With PBE, we obtain for a neutral oxygen interstitial in Co4GeSi5Zr6 (#8) (48-site supercell) a DOS within ~0.4 eV of E_F of 0.703 states/eV per atom.

With PBE, we obtain for a neutral N vacancy (next to 6 Ti) in Ti2InN3 (P-3m1) (24-atom cell) (remark: doubtful) a DOS within ~0.4 eV of E_F of 0.352 states/eV per atom.

With LDA, we obtain for H4TiV2 (#88) a DOS within ~0.4 eV of E_F of 0.549 states/eV per atom.

Calculations on Hg7Rb2 (#164) with LDA (VWN) yield a DOS within ~0.4 eV of E_F of 0.352 states/eV per atom.

With PBE, we obtain for platinum-site tin in HfPtSe4 (#164) (1 out of 4) (remark: doubtful: the average over energy may be far from the value at the Fermi level itself, and can even change the other way) a DOS within ~0.4 eV of E_F of 0.104 states/eV per atom.

Calculations on C substituting for N (site 2 of 6) in TaVN2 (Cm) (8.33% C) with r²SCAN yield a DOS within ~0.4 eV of E_F of 0.175 states/eV per atom.

With PBE, we obtain for HfO4W (#47) a DOS within ~0.4 eV of E_F of 0.489 states/eV per atom.

Calculations on Al11La3 (#12) with r²SCAN yield a DOS within ~0.4 eV of E_F of 0.341 states/eV per atom.

Calculations on AlCNbTi (#187) with r²SCAN yield a DOS within ~0.4 eV of E_F of 0.336 states/eV per atom.

Calculations on Pt3SSe5 (#146) with r²SCAN+rVV10 yield a DOS within ~0.4 eV of E_F of 0.124 states/eV per atom.

Calculations on nitrogen-site carbon (site 4 of 4) in MoN2Ta (#156) (25% C doping) with PBEsol (remark: doubtful: the average over energy may be far from the value at the Fermi level itself, and can even change the other way) yield a DOS within ~0.4 eV of E_F of 0.375 states/eV per atom.

Calculations on the (110) surface of MoB (I41/amd) (4.4 Å film) with LDA yield a DOS within ~0.4 eV of E_F of 0.510 states/eV per atom.

With PBE, we obtain for Al3FeNi2 (#164) a DOS within ~0.4 eV of E_F of 0.609 states/eV per atom.

With PBEsol, we obtain for orthorhombic Al6Mn a DOS within ~0.4 eV of E_F of 0.335 states/eV per atom.

Calculations on a neutral Ta interstitial in Ta2Nb2C3 (R3m) (28-atom cell) with PBEsol yield a DOS within ~0.4 eV of E_F of 0.386 states/eV per atom.

Calculations on Cu3Ge (#187) with PBEsol (remark: doubtful) yield a DOS within ~0.4 eV of E_F of 0.277 states/eV per atom.

With r²SCAN, we obtain for titanium-site tantalum in HfSi2Ti (#26) (12.5% Ta doping) (remark: doubtful: the average over energy may be far from the value at the Fermi level itself, and can even change the other way) a DOS within ~0.4 eV of E_F of 0.325 states/eV per atom.

With LDA, we obtain for a neutral hydrogen interstitial in diamond-cubic Ge (32-site supercell) a DOS within ~0.4 eV of E_F of 0.124 states/eV per atom.

With r²SCAN+D3(BJ), we obtain for Bi substituting for Te (next to 3 Pt) in HfPtSe2Te2 (P3m1) (1 in 8) a DOS within ~0.4 eV of E_F of 0.286 states/eV per atom.

With PBE+D3(BJ), we obtain for sulfur-site bromine (site 7 of 7) in Mo2S7SeTa2 (#156) (1 out of 21) (remark: doubtful) a DOS within ~0.4 eV of E_F of 0.303 states/eV per atom.

With SCAN, we obtain for S2SeTi3 (#187) a DOS within ~0.4 eV of E_F of 0.292 states/eV per atom.

With LDA, we obtain for Mo3ReS8 (#25) a DOS within ~0.4 eV of E_F of 0.280 states/eV per atom.

Calculations on carbon-site phosphorus in AlCTi3 (#166) (1 out of 7) with PBEsol yield a DOS within ~0.4 eV of E_F of 0.719 states/eV per atom.

Calculations on a neutral nickel vacancy in KNi2Se2 (#139) (25-site supercell) with AM05 yield a DOS within ~0.4 eV of E_F of 1.071 states/eV per atom.

Calculations on Zr2FeCo3 (R-3m) with PBEsol yield a DOS within ~0.4 eV of E_F of 1.181 states/eV per atom, a spin polarization around the Fermi energy of -23.20 % and a maximum site-projected spin moment of 1.918 μ_B.

Calculations on indium-site zinc in AlIn (#123) (1 out of 16) with r²SCAN+rVV10 yield a DOS within ~0.4 eV of E_F of 0.407 states/eV per atom.

Calculations on MgSi4Zr3 (#44) with rVV10 yield a DOS within ~0.4 eV of E_F of 0.374 states/eV per atom.

Calculations on phosphorus-site tin in Au2P2Pb (#63) (1 out of 12) with r²SCAN+rVV10 yield a DOS within ~0.4 eV of E_F of 0.317 states/eV per atom.

Calculations on In substituting for Sn (site 3 of 5) in Sn5Si9 (Cm) (1 in 15) with LDA yield a DOS within ~0.4 eV of E_F of 0.107 states/eV per atom.

Calculations on a neutral Pb vacancy (next to 4 Ge) in GePb2 (I-4m2) (30-atom cell) with r²SCAN yield a DOS within ~0.4 eV of E_F of 0.373 states/eV per atom.

Calculations on aluminum-site germanium (site 1 of 3) in Al5Ni (#12) (+4.5% (001) biaxial strain ({111} of the parent cubic lattice), 5% Ge-doped) with rev-vdW-DF2 yield a DOS within ~0.4 eV of E_F of 0.408 states/eV per atom.

Calculations on iron-site cobalt in B2FeNi (#38) (16.7% Co doping) with PBEsol yield a DOS within ~0.4 eV of E_F of 0.479 states/eV per atom, a spin polarization around the Fermi energy of -6.23 %, a total spin moment m_s of the cell of 4.186 μ_B and a maximum site-projected spin moment of 0.928 μ_B.